Calculated properties

Task: estimate the PBEsol result for a neutral P-on-Ga antisite (site 5 of 6) in Ga2PSb in P1 (24-atom cell, from the pure elements).
Answer: E$_f$ 1.77 eV

Q: What does optPBE-vdW give for the Zn$_{\mathrm{i}}^{0}$ defect in Cd$_2$Zn$_3$S$_2$Se$_3$ in Imm2 (30-atom cell, from the pure elements) (remark: doubtful: it includes the strain energy of another functional's geometry)?
A: The E$_f$ is 2.45 eV.

Q: What does PBEsol give for the V$_{\mathrm{Cd}}^{0}$ defect (site 1 of 3) in PbCd$_3$Se$_2$Te$_2$ in Pm (32-atom cell, from the pure elements)?
A: The E$_f$ is 1.75 eV.

Task: estimate the r2SCAN+D3(BJ) result for a neutral Cu interstitial in BaSe2O5 in C2/c (32-atom cell, from the pure elements).
Answer: E$_f$ 1.55 eV

Task: estimate the SevenNet-l3i5 (machine-learned potential) result for a neutral Cd-on-Mg antisite (site 1 of 3) in Mg6CdZnS8 in P4/mmm (32-atom cell, from the pure elements).
Answer: E$_f$ 1.94 eV

Task: estimate the r2SCAN+SOC result for a neutral Bi vacancy in Pd9CuBi2 in P4/mmm (24-atom cell, from the pure elements) (remark: doubtful: it includes the strain energy of another functional's geometry).
Answer: E$_f$ 2.41 eV

Task: estimate the PBEsol result for the V$_{\mathrm{Ca}}^{0}$ defect in CaScAu$_4$Al$_2$ in R$\bar{3}$m (32-atom cell, from the pure elements).
Answer: E$_f$ 2.39 eV

Task: estimate the PET-OMat-S (machine-learned potential) result for a neutral Sn-on-Hf antisite in Mg2HfSnO6 in R3 (40-atom cell, from the pure elements).
Answer: E$_f$ 5.59 eV

Task: estimate the HSE06 result for the Zn$_{\mathrm{P}}^{0}$ defect (5-fold site) in Ca$_2$Ir$_4$ZnP$_3$ in P$\bar{4}$m2 (30-atom cell, from the pure elements) (remark: doubtful: it includes the strain energy of another functional's geometry).
Answer: E$_f$ 1.12 eV

Task: estimate the LDA result for a neutral La-on-Na antisite (site 1 of 2) in KNa2LaCl6 in R3 (30-atom cell, from the pure elements) (remark: doubtful: it includes the strain energy of another functional's geometry).
Answer: E$_f$ 1.18 eV

Q: What does r2SCAN give for the V$_{\mathrm{Nb}}^{0}$ defect in La$_3$NbO$_7$ in Cmcm (44-atom cell, from the pure elements)?
A: The E$_f$ is 17.54 eV.

Q: What does r2SCAN+rVV10 give for the V$_{\mathrm{Te}}^{0}$ defect in SrAl$_2$Te$_4$ in I422 (28-atom cell, from the pure elements) (remark: doubtful: it includes the strain energy of another functional's geometry)?
A: The E$_f$ is 2.84 eV.

Task: estimate the r2SCAN result for the V$_{\mathrm{Y}}^{0}$ defect (site 2 of 2) in Y$_4$SnC$_2$Bi in P$\bar{6}$m2 (32-atom cell, from the pure elements) (remark: doubtful).
Answer: E$_f$ 5.17 eV

Q: What does OFR2 give for the Ge$_{\mathrm{Pd}}^{0}$ defect in SrPdRhGe$_2$ in I$\bar{4}$m2 (25-atom cell, from the pure elements) (remark: doubtful: it includes the strain energy of another functional's geometry)?
A: The E$_f$ is 1.41 eV.

Q: What does r2SCAN give for the Se$_{\mathrm{Pb}}^{0}$ defect (site 2 of 3) in Pb$_3$SnSSe$_3$ in R3m (32-atom cell, from the pure elements)?
A: The E$_f$ is 2.58 eV.

Task: estimate the rev-vdW-DF2 result for a neutral La vacancy (site 2 of 2) in La2ScZrAs4 in P2/m (32-atom cell, from the pure elements) (remark: doubtful: it includes the strain energy of another functional's geometry).
Answer: E$_f$ 4.58 eV